First-principles data

Formula, Space group, System, Method, Phonon-limited electrical resistivity at 77 K from the Ziman formula [μΩ·cm]
Zr2SiSb3, P-4m2, -, "the Boltzmann equation for a metal (r2SCAN, scaled by Ziman's formula, with PBEsol's spin-orbit correction)", 5.05
ScGa2Te4, R-3m, -, "the Boltzmann equation for a metal (r2SCAN, scaled by Ziman's formula, with PBEsol's spin-orbit correction)", 28.78
Y3PtAg2, P-3m1, -, "the Boltzmann equation for a metal (r2SCAN, scaled by Ziman's formula, with PBEsol's spin-orbit correction)", 5.01
alpha-Ta2C, P-3m1, -, "the Boltzmann equation for a metal (r2SCAN, scaled by Ziman's formula, with PBEsol's spin-orbit correction)", 3.45
Th5C, R-3m, -, "the Boltzmann equation for a metal (r2SCAN, scaled by Ziman's formula, with PBEsol's spin-orbit correction)", 9.11
Cu2HfIn, Fm-3m, -, "the Boltzmann equation for a metal (r2SCAN, scaled by Ziman's formula, with PBEsol's spin-orbit correction)", 2.57
La4GeTe3, I4/mmm, spin-orbit: if heavy, "the Boltzmann equation for a metal (r2SCAN, scaled by Ziman's formula, with PBEsol's spin-orbit correction)", 5.81
Sc4HfN4, I4/m, -, "the Boltzmann equation for a metal (r2SCAN, scaled by Ziman's formula, with PBEsol's spin-orbit correction)", 1.36
Nb3Au2, I4/mmm, -, "the Boltzmann equation for a metal (r2SCAN, scaled by Ziman's formula, with PBEsol's spin-orbit correction)", 4.96
In2SbTe, P4/mmm, -, "the Boltzmann equation for a metal (r2SCAN, scaled by Ziman's formula, with PBEsol's spin-orbit correction)", 4.81